DFT results

Compound, Theory, Remark, Formation energy [eV/atom]
Heusler MnFe2Si, GGA-PBE, doubtful: it includes the strain energy of another functional's geometry, -0.31